Simulation summary

r2SCAN+rVV10 run on Be₇PtIr₄ (space group P4/mmm) finished: enthalpy of formation = -0.6 eV per atom
r2SCAN+D4 run on tritellurium dichloride (Te₃Cl₂) (space group C222₁) finished: enthalpy of formation = -0.4 eV per atom; vs measured: Te3Cl2 (P21/c): formation enthalpy = -154 kJ/mol (298 K, e.m.f. of galvanic cells)
r2SCAN+rVV10 run on BeCaI₄ (space group Cmcm) finished: enthalpy of formation = -1.2 eV per atom
PBE0 run on yttrium dititanate (Y₂Ti₂O₇) (space group P2₁) finished: enthalpy of formation = -3.5 eV per atom; vs measured: Y2Ti2O7 (Fd-3m): formation enthalpy = -3874 kJ/mol (298 K)